Simulation summary

| formula | space group | method | remark | result |
|---|---|---|---|---|
| copper germanium sulfide | P31m | DFT-PBEsol | - | incompressibility 80 GPa |
| NiPtAu8 | P4/m | rSCAN | doubtful: the average over energy may be far from the value at the Fermi level itself, and can even change the other way | DOS near EF (about ±0.4 eV) 0.565 states/eV per atom |